- the reaction BH2Cl* → BHCl* + H* on Co(0001): RPBE//rev-vdW-DF2 (remark: not checked against measurements) surface reaction energy ΔE, each adsorbate in its own cell -0.18 eV
- OH-terminated amorphous SiO₂ (4.1 OH nm⁻²), reaction O-H* + SiMe3(NMe2) → O-SiMe3* + HNMe2 (SiMe3(NMe2) = (dimethylamino)trimethylsilane), 1.45 nm² supercell: ωB97M-V//r²SCAN+rVV10 (remark: not checked against measurements; one patch of a glass that a learned potential made; the slab has a lower form) reaction energy with the products still adsorbed, referenced to the separated reactants -1.50 eV, reaction energy from the separated reactants to the separated products -0.94 eV, reaction energy including product desorption, relative to the separated reactants, with the surface annealed -1.05 eV, energy cost of desorbing the volatile by-product 0.56 eV